| formula | space group | theory | remark | result |
|---|---|---|---|---|
| GaSi$_{23}$(110) surface | Pm$\bar{3}$n | r²SCAN | perhaps lowered by a distortion | γ$_{surf}$ 1.1 J m⁻² |
| BaLaY$_{4}$O$_{8}$ | Pmn2$_{1}$ | GGA-PBEsol | - | modulus of rigidity (G) 65 GPa; elastic modulus 168 GPa |